Calculated properties

EAM (force field) run on PtCo8 (I4/mmm) finished: Voigt–Reuss–Hill shear modulus = 56.63 GPa, isotropic Young's modulus in the Voigt–Reuss–Hill (VRH) scheme = 153.8 GPa, elastic stiffness c11 = 282.8 GPa, elastic stiffness c12 = 95.15 GPa, elastic stiffness c13 = 162.0 GPa, elastic stiffness c33 = 215.9 GPa
r2SCAN+D3(BJ) run on IrTeBr (C2/m) finished: harmonic mean of the directional hole effective masses = 0.887 mₑ
GGA-PBEsol run on CoTe (I4/m) finished: volume = 18.6 Å3/atom
LDA run on MgAgZn2Se4 (Fmm2) finished: calculated electronic band gap = 0.00 eV
HSE06 run on YBiO2Te (P21/m), on the lattice of LaBiO2Te finished: calculated E_g^dir = 2.269 eV, 50th-percentile optical transition energy = 4.577 eV
LDA run on ZrV2Se4Te2 (P3m1), spins ferromagnetic finished: density of states within about 0.4 eV of the Fermi energy = 0.743 states/eV per atom, spin polarisation of the electronic states near the Fermi level = 38.62 %, largest on-site spin moment = 1.144 Bohr magnetons
HISS run on A15 V3Al finished: volume = 13.3 Å3/atom
GGA-PBEsol run on Mo3B2 (P4/mbm) finished: density of states within about 0.2 eV of the Fermi energy = 0.487 states/eV per atom